Calculated properties

Task: estimate the PBEsol result for interstitial N at the Σ9 (221)[1-10] symmetric tilt grain boundary in CsCl-type NiAl (one solute atom per 0.74 nm²) (remark: not checked against measurements).
Answer: interstitial segregation energy from bulk NiAl at the lowest-energy segregation site (negative if exothermic) -1.28 eV